Computed values

[rev-vdW-DF2//r2SCAN+rVV10] TiN(111), with a full layer of O in the places of the next N, and H on one O in three, carrying the product of O-H* + CoCp(CO)2 → O-Co(CO)2* + CpH, H2 adsorbed, 0.93 nm² cell (remark: not checked against measurements; includes a rearrangement of the surface; the precursor's own reaction is doubtful): energy change on adsorption of the intact molecule (negative if bound) = -0.24 eV
[transition-state theory on rev-vdW-DF2//r2SCAN+rVV10] clean W(110) surface, reaction [C6H5N]H* + Al(iBu)3 → [C6H5N]Al(iBu)2* + isobutane (Al(iBu)3 = triisobutylaluminium) at a full inhibitor layer of aniline (bound by aniline → C6H6N* + ½ H2; 2.7 per nm²), 1.48 nm² supercell, gas pressure 10 Pa (remark: not checked against measurements; with estimated vibrations): Arrhenius activation energy Ea with the adsorbed state as initial state, T = 250 °C = 1.09 eV, log10(k/s⁻¹) from the adsorbed state at 250 °C = 2.6, log10 of the reverse rate constant in s⁻¹ at 250 °C = -2.7, Arrhenius activation energy for desorption of the gaseous product at 250 °C = 0.60 eV, log10 of the desorption rate constant of the gaseous product in s⁻¹ at 250 °C = 10.5, log10 of the reactive uptake coefficient at 250 °C = -5.9
[transition-state theory on optB88-vdW//r2SCAN+rVV10] monoclinic HfO2(001) after amination to coverages of 3.8 nm⁻² bridging NH2 and 3.8 nm⁻² bridging OH, reaction O-H* + HfCl4 → O-HfCl3* + HCl at a full inhibitor layer of aniline (bound by aniline + NH2* → C6H6N* + NH3; 3.8 per nm²), 1.06 nm² supercell, gas pressure 10 Pa (remark: not checked against measurements; from a constrained structure, not a true saddle; the slab has a lower form; the true top may be higher; with estimated vibrations): log10 of the net turnover frequency in s⁻¹ at 150 °C, neglecting competing reactions = -17.6, log10 of the net turnover frequency in s⁻¹ at 250 °C, neglecting competing reactions = -14.4, log10 of the net turnover frequency in s⁻¹ at 350 °C, neglecting competing reactions = -12.2
[transition-state theory on r2SCAN+rVV10] clean Ru(0001) surface, reaction C6H15O3Si* → C6H14O3Si + H* at a full inhibitor layer of trimethoxy(propyl)silane (bound by Si(nPr)(OMe)3 → SiC6H15O3* + ½ H2; 1.9 per nm²), cell footprint 1.57 nm² (remark: this method missed its lab check on layers' densities and losses): log10 of the desorption rate constant of the gaseous product in s⁻¹ at 250 °C = 1.1